| Formula | Case | Theory | Remark | Trap energy E_T − E_V for the +3/+1 transition, with respect to the a-InGaZn4O7 valence band [eV] |
|---|---|---|---|---|
| an O vacancy with added H near the interface of amorphous Al2O3 on amorphous InGaZn4O7 | 1.0 Å into the amorphous InGaZn4O7 from interface 1 | HISS | one site in one model; the glass itself may hold the carrier; the passivant doesn't stay bonded at the defect; includes a wider rearrangement of the stack; its depth differs with its charge; the same calculation in HSE06 missed its lab check | 2.75 |